Q: What does r2SCAN+rVV10 give for the band of the bend of GeH bonded to three Si (2 modes per cell) at the reacting site before the step H* + H* → H2(g) (at neighbouring atoms of two dimers in one row (Si-H and Ge-H)) on 2×1 Si(001) surface (clean except at the reaction site) (cell covering 2.4 square nanometres) (remark: not checked against measurements; this method's intensities are noisy on Si and Ge, and weak ones by twofold or more)?
A: The infrared intensity (per cell, field normal to the surface) is 0.0 km/mol.

Task: estimate the PBEsol result for the band of the bend of OH bonded to two Al (the highest in wavenumber of 3 such; one mode per cell) at the reacting site before the step O-H* + SiMe2(NMe2)2 → O-SiMe2(NMe2)* + HNMe2 on α-Al₂O₃(0001) (hydroxylated, bridging OH: 15.3 nm⁻²) (cell covering 1.4 square nanometres) (remark: not checked against measurements; rough, from few k-points).
Answer: infrared intensity (per cell, summed over both in-plane directions) 37 km/mol